Calculated properties

When V2CuAl in I4/mmm is calculated with MS-B86bl, the volume is 13 Å³ per atom.
We ran HISS on Mg<sub>3</sub>ZnO<sub>2</sub>S<sub>2</sub> in #5 and found that its volume is 16 Å³ per atom.
When Nd<sub>2</sub>W<sub>2</sub>O<sub>9</sub> in #2 is calculated with DFT-PBEsol, the formation energy is -2.8 eV per atom.
We ran OFR2 on InGeSb in #186 (using the InSnSb cell parameters) and found that its density of states within about 0.2 eV of the Fermi level is 0.371 states/eV per atom.
When ordered Hf<sub>0.25</sub>Zr<sub>0.75</sub>O<sub>2</sub> in #6 is calculated with AM05 (remark: doubtful: it includes the strain energy of another functional's geometry), the energy of mixing from HfO2 and ZrO2 in the Pnma structure is 0.517 meV/atom.
When Ga<sub>3</sub>PSb<sub>2</sub> in #156 (at a pressure of 0.5 GPa) is calculated with DFT-r2SCAN, the volume is 26 Å³ per atom.
We ran DFT-r2SCAN on ordered In<sub>0.8</sub>Al<sub>0.2</sub>P in #119 and found that its hole mass (harmonic mean over directions) is 0.222 m_e, its shear modulus (Hill average) is 37.45 GPa, its Young's modulus (Hill average) is 95.80 GPa, its elastic constant C11 is 130.8 GPa and its elastic constant C12 is 30.66 GPa.
We ran DFT (LDA) on TaNbN in #129 and found that its density of states within about 0.2 eV of the Fermi level is 0.576 states/eV per atom.
When MgAg<sub>2</sub>GeSe<sub>4</sub> in #82 (+1.6% uniaxial deformation along [100]) is calculated with r2SCAN+D3(BJ)-ATM, the energy relative to the unstrained cell is 0.520 meV/atom and the uniaxial stress, positive in tension is 0.418 GPa.
We ran PBEsol+DMFT on V5Si in Cmmm (at 1.5 GPa) and found that its largest lasting moment of a d shell in the paramagnet is 0.348 μB, its largest instantaneous moment of a d shell is 1.893 μB and its mass enhancement of the quasiparticles is 1.298.
We ran DFT-r2SCAN on InGa2BAs4 in R3m (-2.4% biaxial strain in the (0001) plane, other dimensions held) and found that its density of states within about 0.2 eV of the Fermi level is 0.028 states/eV per atom, its energy relative to the unstrained cell is 14.27 meV/atom and its mean in-plane stress, positive in tension is -4.591 GPa.
When Cs<sub>2</sub>KMoCl<sub>6</sub> in #225 is calculated with AM05, the net magnetic moment is 0.3 μB per atom.
When ScLiTe2 in R3m is calculated with DFT-HSE06, the theoretical smallest direct gap is 2.034 eV.
When Hf3TaC in Pm-3m is calculated with DFT-r2SCAN (remark: without LO-TO splitting), the highest zone-center phonon frequency is 541 cm⁻¹.
We ran DFT-PBEsol on BaZn<sub>2</sub>AgGe in #107 and found that its volume is 22 Å³ per atom.
When ilmenite-type ZnSnO3 in R-3 (+3% biaxial strain in the (0001) plane) is calculated with DFT-r2SCAN, the lattice constant a is 5.458 Å, the lattice constant c is 13.71 Å, the density is 6.537 g/cm³, the mean distance to the nearest neighbour is 2.056 Å, the shortest distance from Sn to its first shell of neighbours is 2.070 Å and the longest distance from Sn to its first shell of neighbours is 2.133 Å. As measured, unstrained ZnSnO3 (ilmenite, R-3) has a = 5.284, c = 14.091 Å (powder X-ray diffraction).